DFT (PBEsol) predicts that a Sb-on-Te substitution (site 2 of 2) in BaSrTe$_2$ [R3m] (1 out of 14) has an energy of substitution of 2.50 eV.
PET-OMat-S (machine-learned potential) gives Cu substituting for Pd in Co3Pt2Pd2Ni [P-4m2] (1 in 8) an energy of substitution of 0.13 eV.
PET-OMat-S (machine-learned potential) predicts that Ca substituting for Sn in pyrite-type SnO2 [Pa-3] (1 in 16) has an energy of substitution of 0.48 eV.
MACE-MPA-0 (machine-learned potential) gives a S-on-N substitution (next to 2 Hf, 2 Ta and 2 Zr) in HfZr$_3$Ta$_2$N$_6$ [Cm] (1 out of 18) an energy of substitution of 2.18 eV.
hybrid DFT (HSE06) predicts that a Sc-on-U substitution in UReB$_3$ [P6$_3$/mmc] (1 out of 12) (remark: doubtful: it includes the strain energy of another functional's geometry) has an energy of substitution of 0.34 eV.
DFT (r2SCAN) gives a Mg-on-In substitution in BaInBi$_4$ [F$\bar{4}$3m] (1 out of 4) an energy of substitution of 0.57 eV.
BEEF-vdW gives Zn substituting for Al in TiCu2Al [Fm-3m] (1 in 8) an energy of substitution of 0.44 eV.
DFT (r2SCAN) predicts that a Co-on-Cr substitution (site 2 of 3) in dichromium triselenide [P$\bar{3}$1c] (1 out of 16) has an energy of substitution of 1.63 eV.
hybrid DFT (HSE06) predicts that Sr substituting for Ba in BaZn2GeSi [I4mm] (1 in 5) has an energy of substitution of 0.16 eV.
DFT (r2SCAN) predicts that a Ti-on-Mn substitution in MnNiF$_6$ [R$\bar{3}$] (1 out of 4) (remark: doubtful) has an energy of substitution of -4.91 eV.
DFT (LDA) gives Mn substituting for Nb (site 1 of 2) in Nb3Ni5Sb5 [C2] (1 in 6) (remark: doubtful: it includes the strain energy of another functional's geometry) an energy of substitution of 2.08 eV.
DFT (PBEsol) gives a Ga-on-Si substitution (next to 8 Mo and 2 Si) in pentamolybdenum trisilicide [C2/c] (1 out of 12) an energy of substitution of 0.83 eV.
r2SCAN+SOC gives Pd substituting for Ag (next to 10 Ag and 2 As) in Ag8As [I4/mmm] (1 in 24) an energy of substitution of -0.42 eV.
DFT (r2SCAN) predicts that a Rh-on-vanadium substitution in rutile vanadium dioxide [P4$_2$/mnm] (1 out of 8) has an energy of substitution of 4.68 eV.
DFT (r2SCAN) predicts that a Si-on-B substitution in Sr$_3$B$_2$O$_6$ [R$\bar{3}$c] (1 out of 8) has an energy of substitution of 2.11 eV.
DFT (r2SCAN) predicts that a Ru-on-Co substitution (next to 4 Ag, 5 Co and 3 Cu) in Co$_3$AgCu$_2$ [Cm] (1 out of 18) has an energy of substitution of 0.49 eV.